First-principles data

Crystal, Space group, System, Theory, Remark, Result
"a rearranged form of amorphous Si3N4 with F and NH, after adsorbing 5.2 HF per nm²", -, 1.16 nm² cell, rev-vdW-DF2//r2SCAN+rVV10, "a rebuilt layer, which a real surface needn't reach; one patch of a glass that a learned potential made", shift of the vacuum level from the unmodified surface (against the potential deep in the slab) -1.31 eV
monoclinic gallia, -, "pair made of Ga-site Ca and an O-site vacancy, 4 O around the Ga site (mean 1.84 Å) and 3 Ga around the O site (mean 1.91 Å), M = 1 μ_B for charge +2, 0 μ_B for charge +1, charge +1 in its metastable form", DD-r2SCAN, such values missed their lab check, emission width at 0 K (electron capture at charge +2) 0.60 eV
amorphous indium gallium zinc oxide with an atomic ratio of In:Ga:Zn = 3:1:1, -, "O atom (bonded to 2 In and 1 Zn; 2.73 Å from the defect) at interstitial H (charge -1; as H on metal; nearest metals In at 1.8 Å, In at 1.9 Å, In at 3.1 Å, In at 3.3 Å and Ga at 3.4 Å)", HSE06 on r2SCAN geometries, such values missed their lab check; a learned potential made the glass; usually not the lowest form at this charge, quadrupole coupling C_Q of ¹⁷O 5.68 MHz
Si2Cl6 on bare wurtzite-structured ZnO(10-10), -, "molecular adsorption, coverage 0.75 nm⁻²", rev-vdW-DF2//r2SCAN+rVV10, "not checked against measurements; at best metastable, as a reacted form is lower in r2SCAN+rVV10", adsorption energy (negative if bound) -1.89 eV
LiRh3, No. 44, -, HSE06 hybrid DFT, not checked against measurements, ballistic conductance per area (across the (001) plane) 1.06 ×10¹⁵ S/m²; ballistic conductance per area (across the (100) plane) 1.39 ×10¹⁵ S/m²; ballistic conductance per area (across the (010) plane) 0.696 ×10¹⁵ S/m²; ballistic conductance per area (across the (110) plane) 1.37 ×10¹⁵ S/m²; ballistic conductance per area (across the (101) plane) 1.31 ×10¹⁵ S/m²; ballistic conductance per area (across the (011) plane) 1.03 ×10¹⁵ S/m²
wurtzite AlN, P63mc, "Co on Al's site, charge +2", r2SCAN meta-GGA, -, on-site force constant of Co (softest direction) 24.0 eV/Å²; on-site force constant of Co (intermediate direction) 26.4 eV/Å²; on-site force constant of Co (stiffest direction) 26.4 eV/Å²
low-density amorphous InGaZnO4 (5.53 g/cm³), -, "O atom (bonded to 1 In, 1 Ga and 1 Zn; 2.59 Å from the defect) at an O vacancy holding one H (charge -1; as H on metal; the missing O was bonded to 1 Ga and 2 Zn; nearest metals Zn at 1.2 Å, Zn at 1.8 Å, Ga at 1.9 Å, Zn at 3.3 Å and Ga at 3.8 Å)", r2SCAN meta-GGA, "not checked against measurements; a learned potential made the glass; it may ionize in a larger cell; metals trap two of the electrons, and in HSE06 such forms are almost never as stable as charge +1; without the cell's charged background, about 0.2 eV higher per unit of positive charge; with the core hole its sign may differ", initial-state O 1s binding-energy shift (relative to its element's mean in the defect-free film) -0.17 eV; initial-state O 1s binding-energy shift (relative to the same atom without the defect) -0.05 eV
InAs (F-43m) with Tl on 1.56% of the In sites (2.8×10²⁰ cm⁻³), -, "periodic array of neutral dopants, at the undoped r2SCAN+rVV10 lattice, no spin-orbit coupling", r2SCAN meta-GGA, not checked against measurements, shift of the valence band edge on doping (aligned at the host's cores) 0.007 eV; spectral weight kept by the valence band edge 100 %; share of the valence band edge on Tl 0.5 %; shift of the conduction band edge on doping (aligned at the host's cores) -0.019 eV; spectral weight kept by the conduction band edge 100 %; share of the conduction band edge on Tl 1.2 %